Simulation summary

r²SCAN+U predicts that nickel niobium oxide (NiNbO4) [I41md] has a bulk over shear modulus of 2.14, a longitudinal sound speed of 7.29 km/s, a transverse sound speed of 3.91 km/s, a mean sound speed of 4.37 km/s, a Debye temperature of 590 K and a minimum lattice thermal conductivity of 1.7 W/(m K).